According to MACE-MPA-0 (machine-learned potential), cubic Al3CdN [Pm-3m] (remark: doubtful: the cell is unstable against strain in DFT) has a polycrystalline longitudinal sound velocity of 6.991 km s⁻¹, a transverse sound velocity v_t of the polycrystalline aggregate of 3.446 km s⁻¹ and a θ_D from the mean sound velocity of 488.3 K.

At the PET-OMat-S (machine-learned potential) level, rhombohedral AsSeTlZn [R3m] (remark: without LO-TO splitting) shows a top zone-centre optical mode of 206 cm-1.

At the PET-OMAD-S (machine-learned potential) level, Ir2Au5 [C2/m] shows an E_form of 0.30 eV per atom.

At the vdW-DF2 level, SrPtNi [Imma] shows a mean atomic volume of 20.5 A^3/atom.

According to r2SCAN+rVV10, tetragonal AgAl7La2 [P4mm] has a calculated energy band gap of 0.00 eV.

According to DFT (r2SCAN), A15 Mo3Sn has a mean atomic volume of 16.6 A^3/atom.

At the hybrid DFT (HSE06) level, CdAl2Te2Se2 [C2] shows a D_calc of 4.645 g cm⁻³, an average nearest-neighbor distance of 2.511 Å, an a-axis length of 8.410 Å, a b lattice parameter of 11.25 Å, a c-axis lattice parameter of 6.003 Å and an interaxial angle β in the conventional cell of 133.2 degrees.

According to MACE-MPA-0 (machine-learned potential), rhombohedral B2O6SnTi [R-3] ((11-20) in-plane biaxial strain of -1.6%) has a mean atomic volume of 11.2 A^3/atom.